Computed values

Formula & Symmetry & System & Functional & Remark & Surface energy [J/m²] & experiment \\
\hline
Mg$_{2}$OS (001) & Pmmn & - & r²SCAN & - & 0.66 & - \\
AgCuF$_{3}$ (10-1) & P2$_{1}$/c & - & r²SCAN+U+rVV10 & - & 0.76 & - \\
HfTa$_{7}$Nb$_{8}$C$_{16}$ (312) & P-1 & - & r²SCAN & - & 1.66 & - \\
beryllium (0001) & P6$_{3}$/mmc & - & r²SCAN+rVV10 & - & 1.97 & Be (hcp, P63/mmc): mean surface energy = 1 J/m² \\
PbSnTe2 & R-3m & (21-34) surface & r²SCAN+rVV10 & - & 0.38 & - \\
HfZr5N5 & C2/m & (101) surface & r²SCAN & - & 1.65 & - \\
Ti3NbAl2 & P-3m1 & (11-21) surface & r²SCAN & - & 2.33 & - \\
Ba$_{3}$Cu$_{4}$Sb$_{4}$ (411) & Immm & - & r²SCAN & - & 0.53 & - \\
Sm$_{3}$Au$_{3}$Sb$_{4}$ (411) & I-43d & - & r²SCAN+rVV10 & may be polar & 1.21 & - \\
Y4N3 & R-3m & (0001) surface & r²SCAN & - & 1.29 & - \\
LaPd$_{2}$Ga$_{3}$ (10-10) & P6/mmm & - & GGA-PBEsol & - & 1.19 & - \\
HfTiSb & I4/mmm & (112) surface & r²SCAN & - & 1.44 & - \\